Calculated properties

We ran MACE-MPA-0 (machine-learned potential) on cubic Ca2SiGeO6 in Fm-3m (1 + 1 superlattice) and found that its formation enthalpy is -2.63 eV/atom.
We ran r2SCAN on NbW2Al in P4/mmm and found that its formation enthalpy is 0.07 eV/atom.
We ran RPA@r2SCAN on tetragonal HfTiInGa in P4mm and found that its formation enthalpy is -0.34 eV/atom.
We ran r2SCAN on tetragonal YbPdPtPb in P4/mmm (2 + 2 superlattice) (remark: doubtful: two programs disagree under PBEsol) and found that its formation enthalpy is -0.68 eV/atom.
We ran PET-OMAD-S (machine-learned potential) on tetragonal Mg2Ag2AsP in P4mm (3 + 3 superlattice) and found that its formation enthalpy is -0.31 eV/atom.
We ran HSE06 on tetragonal CuPdSn in I4/mmm (remark: doubtful: it includes the strain energy of another functional's geometry) and found that its formation enthalpy is -0.37 eV/atom.
We ran MACE-MPA-0 (machine-learned potential) on tetragonal Cr6CoRh in P-4m2 (2 + 2 superlattice) and found that its formation enthalpy is 0.07 eV/atom.
We ran revTPSS on Pd5Pt5Ru2 in Pmmm (1 + 1 superlattice) (remark: doubtful: it includes the strain energy of another functional's geometry) and found that its formation enthalpy is 0.06 eV/atom.
We ran r2SCAN on tetragonal IrSnPb in P4/nmm (1 + 1 superlattice) and found that its formation enthalpy is -0.13 eV/atom.
We ran LDA on orthorhombic Mo2CoNi in Pmm2 (remark: doubtful: it includes the strain energy of another functional's geometry) and found that its formation enthalpy is -0.05 eV/atom.
When rhombohedral In2AlGaSe6 in R3m (2 + 2 superlattice) is calculated with LDA (remark: doubtful: it includes the strain energy of another functional's geometry), the formation enthalpy is -0.60 eV/atom.
When tetragonal CaAu3Ga in I4mm is calculated with vdW-DF-cx (remark: doubtful: it includes the strain energy of another functional's geometry), the formation enthalpy is -0.50 eV/atom.
When monoclinic SrY2Se2S2 in P2 (2 + 2 superlattice) is calculated with WC (remark: doubtful: it includes the strain energy of another functional's geometry), the formation enthalpy is -2.16 eV/atom.
We ran WC on Ti6NiPt in Pm-3 (1 + 1 superlattice) (remark: doubtful: it includes the strain energy of another functional's geometry) and found that its formation enthalpy is -0.43 eV/atom.
When tetragonal scheelite BiVO4 is calculated with WC (remark: doubtful: it includes the strain energy of another functional's geometry), the formation enthalpy is -2.03 eV/atom.
We ran r2SCAN-L on BaMg2AuCd in I4mm (remark: doubtful: it includes the strain energy of another functional's geometry) and found that its formation enthalpy is -0.41 eV/atom.
We ran r2SCAN on monoclinic Pb3S2I2 in C2/m and found that its formation enthalpy is -0.77 eV/atom.
When YScN2 in P4/mmm (1 + 1 superlattice) is calculated with WC, the formation enthalpy is -1.90 eV/atom.
When tetragonal LaCoGeP in P4/nmm is calculated with HSE06 (remark: doubtful: it includes the strain energy of another functional's geometry), the formation enthalpy is -0.73 eV/atom.
We ran PET-OMAD-S (machine-learned potential) on monoclinic In2Ag3Au3Sb2 in P21/m (2 + 2 superlattice) (remark: doubtful: it relaxed to a cell whose proportions differ from the given one's by over 8%) and found that its formation enthalpy is -0.03 eV/atom.
We ran HSE06 on trigonal Co2AlSi2 in P-3m1 (remark: doubtful: it includes the strain energy of another functional's geometry) and found that its formation enthalpy is -0.35 eV/atom.
When monoclinic Cs2NiRhS4 in P2/m (1 + 1 superlattice) is calculated with PET-OMat-S (machine-learned potential), the formation enthalpy is -0.56 eV/atom.
We ran optPBE-vdW on orthorhombic AgGaSeS in Pmm2 (1 + 1 superlattice) and found that its formation enthalpy is -0.49 eV/atom.
When monoclinic Zr2Fe7 in C2/m is calculated with PBEsol, the formation enthalpy is -0.19 eV/atom.
When cubic Rb2ZrBr6 in Fm-3m is calculated with HSE06, the formation enthalpy is -1.85 eV/atom.
We ran PET-OMAD-S (machine-learned potential) on TlInSn2Bi2 in Pm (1 + 1 superlattice) and found that its formation enthalpy is 0.02 eV/atom.
We ran PET-MAD-S 1.6 (machine-learned potential) on rhombohedral MoTe2F in R-3m (remark: doubtful: the cell's symmetry or starting geometry may have kept it from a lower structure) and found that its formation enthalpy is -0.45 eV/atom.
We ran r2SCAN-L on tetragonal Mg2Cd2CoCu3 in P4/mmm (2 + 2 superlattice) (remark: doubtful: it includes the strain energy of another functional's geometry) and found that its formation enthalpy is 0.02 eV/atom.
We ran HSE06 on monoclinic Sc2SeSF2 in P21/m (4 + 4 superlattice) and found that its formation enthalpy is -2.84 eV/atom.
When chalcopyrite MgSnSb2 is calculated with LDA (remark: doubtful: it includes the strain energy of another functional's geometry), the formation enthalpy is -0.11 eV/atom.
We ran SevenNet-l3i5 (machine-learned potential) on BaLiAgGa in P21/m (2 + 2 superlattice) and found that its formation enthalpy is -0.30 eV/atom.
We ran vdW-DF3-opt1 on FeB-type ZrGe (remark: doubtful: it includes the strain energy of another functional's geometry) and found that its formation enthalpy is -0.87 eV/atom.